The reaction O-H* + RuCpEt(CO)2 → O-Ru(C5H5)(CO)2* + C2H6 (RuCpEt(CO)2 = dicarbonyl(cyclopentadienyl)(ethyl)ruthenium) at a full inhibitor layer of (dimethylamino)trimethylsilane (bound by SiMe3(NMe2) + H* → SiC3H9* + C2H7N; 2.8 per nm²), less one molecule per cell, on OH-terminated amorphous SiO2 (4.1 OH nm⁻²) (1.45 nm² cell, gas at 10 Pa) was studied in transition-state theory on r2SCAN+rVV10 (remark: not checked against measurements; a spectator ligand has slipped on or left its metal; one patch of a glass that a learned potential made; the slab has a lower form; with estimated vibrations), where its log10 of the prefactor of the reaction from the adsorbed state in s⁻¹ at 250 °C equals 12.8 and its log10 of the first-order rate constant for reaction of the adsorbed species, in s⁻¹, at 250 °C equals -12.3.

Within transition-state theory on r2SCAN+rVV10, the reaction Hf(NMe2)4 → Hf(NMe2)3* + NMe2* (Hf(NMe2)4 = tetrakis(dimethylamido)hafnium) at a full inhibitor layer of pyridine (bound by pyridine → pyridine*; 2.5 per nm²) on bare Ru(0001) (1.57 nm² cell, gas at 10 Pa) (remark: not checked against measurements; from a constrained structure, not a true saddle; with estimated vibrations) is found to have a log10 of the prefactor of the reaction from the adsorbed state in s⁻¹ at 250 °C of 8.6 and a log10 of the first-order rate constant for reaction of the adsorbed species, in s⁻¹, at 250 °C of -10.5.

The reaction [C2H5S]* + Hf(NMe2)4 → NMe2* + [C2H5S]Hf(NMe2)3 (Hf(NMe2)4 = tetrakis(dimethylamido)hafnium) at a full inhibitor layer of diethyl sulfide (bound by Et2S → C2H5S* + C2H5*; 2.7 per nm²) on clean (110) facet of W (1.48 nm² cell, gas at 10 Pa) was studied in transition-state theory on r2SCAN+rVV10 (remark: not checked against measurements; from a constrained structure, not a true saddle; the constraint may raise the top; with estimated vibrations), where its log10 of the prefactor of the reaction from the adsorbed state in s⁻¹ at 250 °C equals 8.5 and its log10 of the first-order rate constant for reaction of the adsorbed species, in s⁻¹, at 250 °C equals -11.8.